1. SrZnInAl₂ (Imm2): HISS electronic DOS in a window of about ±0.2 eV centered on the Fermi energy 0.166 states/eV per atom
2. AgHg₂Ga (R3m): r2SCAN electronic DOS in a window of about ±0.2 eV centered on the Fermi energy 0.293 states/eV per atom, average vF 9.296 10⁵ m/s